DFT results

Ga2Si2O7 (C2/m, No. 12)
functional: DFT (PBEsol)
ε∞ (isotropic average): 3.463
zero-frequency electronic refractive index (directional average): 1.861

Li2BiSbSe4 (P2/m), on the lattice of Li2BiSbS4
functional: r²SCAN+D3(BJ)
remark: doubtful
ε∞ (isotropic average): 12.99
zero-frequency electronic refractive index (directional average): 3.604

ZnSiAsP (I212121)
functional: DFT (r2SCAN)
ε∞ (isotropic average): 10.18
zero-frequency electronic refractive index (directional average): 3.191

CdHgZnS3 (Cm, No. 8)
functional: DFT (PBEsol)
remark: doubtful
ε∞ (isotropic average): 7.702
mean phonon thermal conductivity κph at a temperature of 300 K: 2.853 W/m·K
average κL at room temperature (isotopically pure): 2.894 W/m·K
zero-frequency electronic refractive index (directional average): 2.775

Cs3Rb3H3Br2Cl (Cm, No. 8)
functional: DFT (PBEsol)
ε∞ (isotropic average): 2.789
zero-frequency electronic refractive index (directional average): 1.670

ordered Cs0.5Rb0.5O (C2221, No. 20)
functional: DFT (r2SCAN)
ε∞ (isotropic average): 2.831
zero-frequency electronic refractive index (directional average): 1.683

SeO3 (Pnna)
functional: r²SCAN+D3(BJ)
ε∞ (isotropic average): 4.707
zero-frequency electronic refractive index (directional average): 2.170

ordered Mg0.2Zn0.8Se0.2Te0.8 (R3m, No. 160), at 4 GPa
functional: r²SCAN+D4
ε∞ (isotropic average): 6.969
zero-frequency electronic refractive index (directional average): 2.640

ordered In0.75Ga0.25Te0.25S0.75 (Pm, No. 6)
functional: DFT (r2SCAN)
ε∞ (isotropic average): 9.230
zero-frequency electronic refractive index (directional average): 3.038

CsNaCdO2 (C2/m, No. 12)
functional: r²SCAN+D3(BJ)
ε∞ (isotropic average): 3.724
zero-frequency electronic refractive index (directional average): 1.930

Cs2KInBr4 (P2/m, No. 10), at 3 GPa
functional: DFT (PBEsol)
ε∞ (isotropic average): 3.609
zero-frequency electronic refractive index (directional average): 1.900

CaCdAsH (P63mc, No. 186)
functional: DFT (PBEsol)
remark: doubtful
ε∞ (isotropic average): 9.638
zero-frequency electronic refractive index (directional average): 3.104

ordered AlP0.4Sb0.6 (I-4m2, No. 119)
functional: DFT (PBEsol)
remark: doubtful
ε∞ (isotropic average): 10.79
zero-frequency electronic refractive index (directional average): 3.284

Mg4BiSbN6 (Cm, No. 8)
functional: DFT (PBEsol)
remark: doubtful
ε∞ (isotropic average): 6.610
zero-frequency electronic refractive index (directional average): 2.571

Sc3In3GaN7 (R3m, No. 160)
functional: r²SCAN+D3(BJ)-ATM
ε∞ (isotropic average): 8.759
zero-frequency electronic refractive index (directional average): 2.960

CsRb2LuI6 (R3, No. 146)
functional: r²SCAN+D3(BJ)
ε∞ (isotropic average): 2.849
zero-frequency electronic refractive index (directional average): 1.688
double refraction (ne − no): -0.003

NaAgF4 (I4/mcm, No. 140)
functional: DFT (PBEsol)
ε∞ (isotropic average): 2.756
zero-frequency electronic refractive index (directional average): 1.660

ordered Mg0.25Zn0.75S0.75Te0.25 (Amm2, No. 38)
functional: DFT (r2SCAN)
ε∞ (isotropic average): 5.566
zero-frequency electronic refractive index (directional average): 2.359

LaInF6 (R-3, No. 148)
functional: DFT (r2SCAN)
ε∞ (isotropic average): 1.960
zero-frequency electronic refractive index (directional average): 1.400
double refraction (ne − no): 0.000

TlTeS (P1, No. 1), (001) plane strained biaxially by +2.25%, remaining dimensions unchanged
functional: DFT (r2SCAN)
remark: doubtful
ε∞ (isotropic average): 9.162
zero-frequency electronic refractive index (directional average): 3.027

SrCaNCl (R3m, No. 160)
functional: DFT (PBEsol)
ε∞ (isotropic average): 4.815
zero-frequency electronic refractive index (directional average): 2.194

Al5As3Se3 (Pmm2, No. 25)
functional: HLE16
ε∞ (isotropic average): 6.100
zero-frequency electronic refractive index (directional average): 2.470

LiGaSeS (I212121), +1.5% biaxial strain in the (001) plane
functional: HLE16
ε∞ (isotropic average): 4.245
zero-frequency electronic refractive index (directional average): 2.060

K5RbOTe2 (I4mm, No. 107)
functional: r²SCAN+D3(BJ)-ATM
ε∞ (isotropic average): 3.827
zero-frequency electronic refractive index (directional average): 1.956